Calculated properties

r2SCAN+rVV10 run on Co_6 on TiN(111):NH, with NH in all sites of the next N layer, lowest-energy 3D or upright configuration (remark: an idealized termination) finished: minimum Co-Co interatomic distance in the cluster = 2.35 Å, nearest-neighbour distance to surface N = 1.88 Å, q_B(cluster) = 1.59 e, net spin magnetization of the cluster by Hirshfeld partitioning = 6.9 Bohr magnetons, binding energy of the cluster to the surface, relative to the free cluster in the same frozen geometry (positive if bound) = 6.56 eV
r2SCAN meta-GGA run on HfO2, polar orthorhombic Pca21 structure, O sublattice 3.12% vacant with no charge compensation, supercell of Hf32O62, σ_ij = 0 for all components (remark: not checked against measurements) finished: orientationally averaged static dielectric constant, clamped cell = 21.8, average high-frequency dielectric constant ε_∞ = 5.05, ε_11^S (static, a = long axis) = 19.6, ε_b at fixed strain (static) = 23.8, static relative permittivity ε_r along the polar c-axis at constant strain = 22.1
r2SCAN ΔSCF on r2SCAN+rVV10 geometries run on bare Si(100), with buckled dimers (p(2×2)), surface Si atom (bonded to 3 Si, and to N of the adsorbate; 0.2 Å below the adsorbate-free surface's top heavy atom) beside intact adsorbed SiH3(NEt2), coverage 0.85 per nm² (remark: its lab check passed, but had no case like this; at best metastable, as a reacted form is lower) finished: E_B(Si 2p3/2) (adsorbate-free surface E_vac = 0, calibrated to one experimental line) = 105.01 eV, binding energy offset of the silicon 2p3/2 photoemission peak from the substrate's own peak = 0.76 eV, initial-state component of the Si 2p3/2 binding energy shift with respect to the substrate line = 0.67 eV, Si 2p3/2 XPS shift due to final-state effects, measured from the substrate's own peak = 0.09 eV
RPBE run on bcc Ta, substitutional vanadium impurity finished: on-site magnetic moment of the solute = 0.0 Bohr magnetons, total magnetization change on defect formation = 0.0 Bohr magnetons